Calculated properties

Formula & Space group & Case & Theory & Work function Φ [eV] \\
\hline
Ti9C2N4 (01-14) surface & No. 165 & - & r2SCAN & 2.94 \\
BaMg6Si2 (102) surface & No. 123 & - & r2SCAN & 3.23 \\
Ba2Al7Si (112) surface & No. 115 & - & r2SCAN & 3.59 \\
Nd4GeS3 (100) surface & No. 139 & - & r2SCAN+rVV10 & 2.78 \\
YZr2N3 & P-3m1 & (01-11) surface & LDA & 2.48 \\
half-Heusler MgNiSb (110) surface & - & spin polarization neglected & r2SCAN+rVV10 & 4.31 \\
Pd3CuGa & Cmcm & (100) surface & r2SCAN & 4.75 \\
Hf5Ge3 & P63/mcm & (10-10) surface & r2SCAN & 4.39 \\
Zr3AsO (132) surface & No. 63 & - & r2SCAN & 3.32 \\
Fe6AlGe (01-15) surface & No. 166 & - & r2SCAN & 4.37 \\
La6Sn3O2 (111) surface & No. 65 & - & r2SCAN & 2.54 \\
PtAs (20-23) surface & No. 194 & - & r2SCAN & 4.98 \\
Mg3Ag2 (110) surface & No. 139 & - & r2SCAN & 4.09 \\
LiSn2Se3 (101) surface & No. 71 & - & r2SCAN+rVV10 & 4.74 \\
Hf2Cu2In (100) surface & No. 136 & - & r2SCAN & 3.93 \\
Ta4GaB & P4/nbm & (201) surface & r2SCAN & 3.93 \\